Within DFT (LDA), La3In3Se2S4 (space group No. 1) (remark: doubtful: it includes the strain energy of another functional's geometry) is found to have a formation energy of -1.39 eV/atom. Within DFT-r2SCAN, WTiNb2O8 (space group No. 8) is found to have a formation energy of -2.74 eV/atom.